DFT results

1. ZnSr₂As₂ (100) surface (#72): r²SCAN+rVV10 surface energy 0.73 J m⁻²
2. Ga₂CaSi₂As₂ (112̄6) surface (#166): r2SCAN surface energy 0.98 J m⁻²
3. Be₃Ru₂Ge (101) surface (#123): PBEsol surface energy 1.97 J m⁻²
4. B₆TeO₁₂ (110) surface (#58): r2SCAN surface energy 0.69 J m⁻²
5. SbOCl₂ (010) surface (#8): r²SCAN+rVV10 surface energy 0.12 J m⁻²
6. Ta₂Ca₂O₆F (210) surface (#227): r²SCAN+rVV10 (remark: perhaps lowered by a distortion) surface energy 1.20 J m⁻²
7. Ta₂CP (202̄1) surface (#194): r2SCAN surface energy 2.15 J m⁻²
8. Sn₈Si₄TeSe₅S₁₀ (100) surface (#1): r²SCAN+rVV10 surface energy 0.34 J m⁻²
9. SnS (tin monosulfide) (#160), (123̄2) facet: r²SCAN+rVV10 surface energy 0.28 J m⁻²
10. GaMgLi₂ (331) surface (#216): PBEsol surface energy 0.87 J m⁻²
11. Sn₃As₃P (100) surface (#199): r2SCAN surface energy 0.44 J m⁻²
12. OsBa₂H₆ (111) surface (#225): r2SCAN surface energy 0.44 J m⁻²
13. Ti₄Al₃Cs₃SiO₁₆ (111) surface (#111): r2SCAN (remark: may be polar) surface energy 0.97 J m⁻²
14. CaIrO3-type Al2O3 (Cmcm), (041) surface: r2SCAN surface energy 0.63 J m⁻²; vs lab value: Al2O3 (phase not stated): mean surface energy 0.905 J/m² (face)
15. SnFeCuLiS₄ (101) surface (#6): r2SCAN surface energy 0.29 J m⁻²
16. In₂O₃ (indium(III) oxide) (#12), (101̄) facet: r2SCAN surface energy 0.90 J m⁻²
17. RuSi2 (Cmce), (110) surface: r2SCAN surface energy 1.60 J m⁻²
18. KMgPO₄ (potassium magnesium phosphate) (#33), (121) facet: r2SCAN (remark: perhaps lowered by a distortion) surface energy 0.72 J m⁻²
19. Pb₈S₁₁ (100) surface (#5): r²SCAN+rVV10 surface energy 0.20 J m⁻²
20. ordered PtHg₀.₂₅Zn₀.₇₅ (401) surface (#47): r2SCAN surface energy 1.17 J m⁻²
21. SnBaTeO₆ (21̄1̄2) surface (#149): r2SCAN surface energy 0.92 J m⁻²
22. SrPtH3 (C2/c), (001) surface: r²SCAN+rVV10 surface energy 0.52 J m⁻²
23. HgAg₃Pd₄ (100) surface (#47): r2SCAN surface energy 1.17 J m⁻²
24. MoYN₂ (112) surface (#62): r2SCAN surface energy 1.86 J m⁻²